Simulation summary

ZnCuCsSe2 (Cmme), sulfur substituting for selenium, 12.5% S-doped
functional: DD-PBE0+SOC
computed widest gap near the Fermi level: 3.352 eV
computed gap between filled and empty levels: 3.352 eV

Ti2Gd2O7 pyrochlore, lanthanum substituting for gadolinium, 1 in every 8 substituted
functional: HSE06
computed widest gap near the Fermi level: 4.504 eV
computed gap between filled and empty levels: 4.504 eV
net spin moment of the cell: 49 μB
largest spin moment on one atom: 6.908 μB
measured: undoped Ti2Gd2O7 (cubic pyrochlore, Fd-3m): band gap = 3.5 eV